Computed values

Within DFT-r2SCAN, Zr at the Σ13 (431)[-111] symmetric tilt grain boundary in fcc Cu (one segregated atom for every 0.98 nm² of boundary) (remark: not checked against measurements) is found to have a free-surface segregation energy, ΔE_seg^FS, relative to substitutional solute in bulk Cu, for the lowest-energy site on either fracture surface (negative = segregation favored) of -0.52 eV.